First-principles data

Calculations on monoclinic CrYCsCl6 [C2, monoclinic] with r²SCAN+U+rVV10 yield an electron density-of-states effective mass of 8.0 mₑ, a CB effective density of states at 300 K of 5.7e+20 cm^-3, an energy offset of the next same-spin conduction band of 1.57 eV, an energy of the opposite-spin conduction band minimum above the CBM of 1.46 eV, a mdh* of 14 mₑ and an effective DOS Nv (T = 300 K) of 1.3e+21 cm^-3.
With r2SCAN meta-GGA, we obtain for SrAl2TeO6 [C2/c] an electron density-of-states effective mass of 3.8 mₑ, a CB effective density of states at 300 K of 1.8e+20 cm^-3, an energy separation between the two lowest conduction bands of 0.12 eV, a hole effective mass mp* of 5.7 mₑ, a mdh* of 12 mₑ and an effective DOS Nv (T = 300 K) of 1.1e+21 cm^-3.